When Rh thermal ALD process CpRh(CO)2/O2 on Rh(211) (doses: 10 Pa for 2 s then 100 Pa for 10 s, with 5 s purges) is calculated with a mean-field microkinetic model on rev-vdW-DF2 (worse than guessing on published processes) (remark: this model missed its lab check; every site acts as a step edge in the model; the precursor already loosens a ligand as it lands; the model has no sink for the precursor's carbon, so any that stays limits growth; crowding rests on a rough rule; saturation is unsure, as dense layers rebuild the surface; self-limited growth), the net Rh growth per cycle (200 °C) is 4.0 atoms/nm², the net Rh growth per cycle (300 °C) is 4.8 atoms/nm² and the net Rh growth per cycle (400 °C) is 4.2 atoms/nm².